ZrRhBi (F-43m), +2% biaxial strain in the (001) plane / optB88-vdW / energy relative to the unstrained cell: 10.71 meV/atom / mean in-plane stress, positive in tension: 3.800 GPa
ZrSc (No. 57), 2/2 superlattice / PBEsol / electron-phonon coupling constant λ: 0.639 / electrons' mean free path at 300 K: 1.787 nm